Calculated properties

When SiH3SiH2(ads) on NiSi2(111) with Si termination and a precoverage of 15.6 Si/nm² (lateral cell area: 1.15 nm²) is calculated with rev-vdW-DF2 (remark: the surface itself rearranges; the layer rearranges into a lower form than its reference), the nearest-neighbor distance from adsorbate Si to surface Si is 2.35 Å, the r_max(Si–H), adsorbate-internal bonds is 1.50 Å and the intra-adsorbate Si–Si bond length is 2.35 Å.
When Fe on Ga's site next to In on Ga's site in β-Ga2O3 [C2/m] (charge +1, spin 2, on the Ga site with 6 O at a mean 2.00 Å and the Ga site with 6 O at a mean 2.00 Å, about C1 symmetry, nucleus: O with 3 Ga at 1.86 to 2.07 Å and 1 Fe at 2.10 Å, 2.1 Å from the atom with the most spin) is calculated with r2SCAN on HSE06 geometries (remark: the ground state is unsure; in a test radical the isotropic part was over 25% off the all-electron value), the ¹⁷O hyperfine coupling (Axx + Ayy + Azz)/3 is -14.7 MHz and the anisotropic ¹⁷O hyperfine coupling constant b (A∥ = a + 2b) is -4.66 MHz.
We ran RPBE//rev-vdW-DF2 on the reaction Ni(iPr-dad)2* → Ni(CH3CH(CH3)NCHCHNC(CH3)CH3)(iPr-dad)* + H* on Ni/Si-terminated NiSi(111) precovered with 2.6 H per nm² (1.54 nm² cell, iPr-dad: 1,4-diisopropyl-1,4-diazabutadiene) (remark: it binds differently on the clean surface) and found that its ETS(covered) − ETS(clean), both relative to the gas phase is 0.36 eV.
When the reaction P=O + H2 → P(H)-OH of one molecule with one P=O bond in Si28B6P4O75 glass (a borophosphosilicate with Si, B and P in the atomic proportions 14:3:2) (at one 1.46 Å bond picked for a low transition state, with the attacked P bonded to O at 1.46, O at 1.56, O at 1.57 and O at 1.58 Å, and the double bond's O to 1 P) is calculated with PBE0-D3(BJ) on r2SCAN+rVV10 geometries (remark: the same calculation in r2SCAN+rVV10 missed its lab check on reaction energies; the glass is a bond-switching model), the energy of the product minus that of the free molecule plus the empty glass is 0.25 eV.
We ran PBEsol on HSE06 geometries on a pair made of a Lu atom occupying a Hf lattice site and a W atom occupying a Hf lattice site in m-hafnium dioxide (charge 0, spin 1/2, about C1 symmetry, nucleus: W with 7 O at 1.92 to 2.22 Å, part of the defect and with the most spin) (remark: transition-metal guests' couplings missed their lab check; much of the isotropic part may be the PAW potential's error; the PAW potential made test molecules' isotropic parts too large; the orbital term is left out, and may be large; the isotropic part lacks core polarization) and found that its isotropic component of the ¹⁸³W hyperfine interaction is -111 MHz.
When the Σ27 (115)[1-10] symmetric tilt GB in fcc Cu containing H (interstitial segregant, 1.0 atoms/nm² of boundary) is calculated with r2SCAN (remark: may depend on the cell's size), the nearest-neighbour H–Cu spacing (minimum) is 1.82 Å, the net Bader charge of the H solute atom is -0.29 e and the solute-induced expansion normal to the boundary (relative to the clean boundary) is 0.02 Å.
When the pre-reaction complex of the gas-phase protolysis WBr5 + CH3OH → W(CH3O)Br4 + HBr (2S+1 = 2) is calculated with ωB97X-D3(BJ), the entropy with respect to the infinitely separated reactants (298 K, 1 bar) is -161.3 J/(mol K), the Hirshfeld fragment charge (first reactant) is -0.21 e and the integrated spin density on the atoms of reactant 1 is 1.00.
We ran rev-vdW-DF2 on the reaction Rh(CH2CHCH2)3* → Rh(CH2CHCH2)2* + CH2CHCH2* on Rh(111) precovered with 3.8 I per nm² (1.57 nm² cell) (remark: this method missed its lab check on clean surfaces' barriers; any barrier to entering the layer is left out; only an estimate, as no saddle converged) and found that its apparent activation energy relative to the gas-phase reactant is -0.90 eV.
When the ligand transfer Cl* + Zn(C2H5)2 → C2H5* + ZnCl(C2H5), which hands C2H5 to a top Mg atom (originally bonded to 5 Cl) on MgCl2(10-14) (1.56 nm² cell) is calculated with ωB97M-V//r2SCAN+rVV10 (remark: r2SCAN+rVV10 missed its lab check on barriers; a lower path may exist; the product has a lower form; the saddle may be that of another motion), the overall activation barrier including product desorption (maximum energy increase from any state to a subsequent one) is 2.15 eV.
We ran harmonic transition-state theory on RPBE//rev-vdW-DF2 on the reaction MoHCp(CO)3* + O* → MoH(cyclo[CCHCHCHCH])(CO)3* + OH* on Mo(110) precovered with 11.4 O per nm² (1.75 nm² cell) (remark: a bond is so stretched that an adsorbate may be little more than its pieces; it may split as it lands; the layer rearranges into a lower form than its reference; the layer has a lower arrangement that the search missed; the barrier may be far too high, as the path may not begin at the reactant's lowest pose; the layer rearranges into a higher form than its reference, and a lower one may exist; may be too fast, as any rise to the separated fragments isn't counted) and found that its base-10 logarithm of the per-site forward rate constant in s⁻¹ at 200 °C and unit coverages is -16.2, its base-10 logarithm of the per-site forward rate constant in s⁻¹ at 300 °C and unit coverages is -11.2 and its base-10 logarithm of the per-site forward rate constant in s⁻¹ at 400 °C and unit coverages is -7.7.
We ran r2SCAN on a Ga atom (bonded to 4 O; 3.58 Å from the defect) at an O vacancy with one H 2.0 Å away (charge -1; as H on metal; the missing O was bonded to 3 In; the metals nearest to the vacant site are In at 1.7 Å, In at 1.7 Å, In at 2.2 Å, Ga at 3.6 Å and Ga at 3.6 Å) in amorphous In-Ga-Zn oxide (In:Ga:Zn = 3:1:2) (remark: not checked against measurements; a learned potential made the glass; metals trap two of the electrons, and in HSE06 such forms are almost never as stable as charge +1; without the cell's charged background, about 0.2 eV higher per unit of positive charge; with the core hole its sign may differ) and found that its initial-state contribution to the Ga 1s binding energy shift from the average over Ga atoms in the defect-free film is -0.05 eV and its ΔEB(Ga 1s, initial state) with respect to the same site in the defect-free cell is 0.00 eV.
We ran r2SCAN+rVV10 on the etch step (*Ge)(*Si)(*SiCl)GeCl + Cl(g) → (*Ge)(*SiCl)GeCl2 + *Si• (Cl• breaking the Ge-Si back bond, from the Ge side) on Si0.5Ge0.5(100)-(2×1), with one Cl on each dimer atom (at a site where one Ge atom starts bonded to Cl at 2.16, Si at 2.41, Si at 2.47, Ge at 2.44 Å, 1.22 nm² cell) (remark: one random arrangement of the alloy; other bonds change too; the saddle may be that of another motion; without the halogen atom's spin-orbit coupling) and found that its ZPE correction to the transition-state energy (vs. separated reactants) is 0.01 eV.